Computed values

SnBi$_2$Se$_2$S [Imm2], uniaxial strain ε = +0.5% along [010] by PET-OMat-S (machine-learned potential) -> cell volume per atom 27.2 A^3/atom
CdHgSe2 [P3m1] by Stillinger-Weber (force field) -> cell volume per atom 27.9 A^3/atom
zirconium disulphide [P2$_1$/c], +1.6% equibiaxial strain in (010) by PET-OMAD-S (machine-learned potential) -> cell volume per atom 20.2 A^3/atom
PtCu$_2$ [P-3m1], +1.5% equibiaxial strain in (0001) by DFT (PBE) -> cell volume per atom 13.7 A^3/atom